DFT results

ZrFeAl3 (Pnma) by r²SCAN => largest on-site spin moment (sphere-integrated) 1.82 μ_B, total energy of the lowest non-AM ordering minus that of the lowest AM ordering -61 meV per magnetic atom
ScFe3Co8Ga4 (R-3m, No. 166) by r²SCAN => site-projected magnetic moment of Sc -0.24 μ_B
LaCoAl4Si2 (P4/mmm, No. 123) by r²SCAN => small-sphere absorption in water over the 400–700 nm range 11 μm²/μm³, small-sphere absorption in water over the 700–1350 nm range 4.1 μm²/μm³
Cu2Au4ZnIn (R-3m) by r²SCAN => mean Cu Bader volume 11.7 Å^3, mean Au Bader volume 19.7 Å^3, mean Zn Bader volume 10.9 Å^3, mean In Bader volume 14.9 Å^3
RaS2O7 (P-1, No. 2) by r²SCAN => avg. Bader charge (Ra) 1.79 e, avg. Bader charge (S) 3.97 e, avg. Bader charge (O) -1.39 e
BaAlSi (Pnma, No. 62) by r²SCAN => mean Ba Bader volume 29.0 Å^3, mean Al Bader volume 16.6 Å^3, mean Si Bader volume 37.4 Å^3
Pr2Pd2Cd (P4/mbm, No. 127) by r²SCAN => G 27.4 GPa, Young modulus 73.5 GPa, Poisson ratio 0.34, D_calc 8.37 g/cc, bulk modulus (K) 77.2 GPa, universal anisotropy factor A_U 0.44
Ti4CrGe3 (I4/mcm) by r²SCAN => orbital-resolved DOS at E_F for Ti 3d (eV⁻¹ per Ti atom) 0.85, orbital-resolved DOS at E_F for Cr 3d (eV⁻¹ per Cr atom) 0.58, orbital-resolved DOS at E_F for Ge 4s (eV⁻¹ per Ge atom) 0.009, orbital-resolved DOS at E_F for Ge 4p (eV⁻¹ per Ge atom) 0.070
Rb3K2InBr6 (C2/m) by r2SCAN+rVV10 => ΔH_f -1.76 eV per atom
CdVCl4 (C2/m) by HSE06 => size of the largest magnetic moment inside any vanadium atomic sphere 2.50 μ_B
AgMoTeO6 (P-31c) by r²SCAN => E_above_hull 118 meV/atom, atomisation energy per atom 4.34 eV per atom, D_calc 5.87 g/cc, formation energy with SOC -1.241 eV per atom
MgCdSe2 (Cm, No. 8) by r2SCAN+rVV10 => b-axis hole effective mass 0.49 m_0, hole effective mass m_h* at 21° from the (001) normal 1.2 m_0, m*_h (4° off [10−1]) 2.7 m_0